Calculated properties

With DFT (PBEsol), we obtain for Ge substituting for P in Ca3PCl3 (Pm-3m) (1 in 4) a cell spin magnetic moment of 0.968 Bohr magnetons and a max. atomic spin moment ms of 0.587 Bohr magnetons.

Calculations on a neutral Se-on-Pb antisite (next to 5 S and 1 Se) in Pb3S2Se (P-1) (36-atom cell, from the pure elements) with PW91 (remark: doubtful: it includes the strain energy of another functional's geometry) yield a formation energy of 2.66 eV.

With DFT (PBEsol), we obtain for a neutral nitrogen-site vacancy in Ge3N4 (I-43d, #220) (supercell of 28 atoms) (remark: doubtful) a cell spin magnetic moment of 0.101 Bohr magnetons and a max. atomic spin moment ms of 0.004 Bohr magnetons.

With DFT (PBEsol), we obtain for Bi substituting for Te (site 1 of 3) in a sheet of Sb4S3Te3 (1 in 6) a substitution energy E_sub of 1.25 eV.

Calculations on a (100)-oriented surface of CdZn2S2Se (I-4m2, #119) (t_film = 9.9 Å) with PBEsol+D3(BJ) (remark: doubtful: it includes the strain energy of another functional's geometry) yield a surface formation energy of 0.68 J/m².

With rev-vdW-DF2, we obtain for a free-standing 2D crystal of 1T-HfS2 (number of layers: 2) a theoretical minimum direct energy gap of 2.027 eV.

With DFT (PBEsol), we obtain for a neutral nickel-site vacancy (site 3 of 3) in Ni3Al5 (P4/mmm, #123) (supercell of 32 atoms) a mean density of states in a window of roughly ±0.4 eV centred on EF of 0.316 states/eV per atom.

Calculations on TiPtSSe3 (P3m1, #156) with PBE+D3(BJ) yield a unit-cell edge length a of 3.603 angstrom and a length of lattice vector c of 10.73 angstrom.

With DFT (PBEsol), we obtain for a (110)-oriented surface of TiRuNiAl (P4mm, #99) (t_film = 8.7 Å) (remark: doubtful: it includes the strain energy of another functional's geometry) a surface formation energy of 2.12 J/m².

Calculations on a (11-20)-oriented slab of LaLuO3 (film thickness ~8 Å, plane indexed on the ordered lattice, Y replacing the outermost La atoms) with vdW-DF-cx yield a VBM depth below vacuum of 4.56 eV.

Calculations on a (0001)-oriented surface of 4H-Ag (t_film = 4.8 Å) with DFT (PBEsol) yield a surface formation energy of 1.00 J/m². When Ag (Fm-3m) is measured, the mean surface energy is 1.14 J/m².

Calculations on BaAu2 (P6/mmm, #191) with DFT (LDA) yield a mean density of states in a window of roughly ±0.4 eV centred on EF of 0.335 states/eV per atom.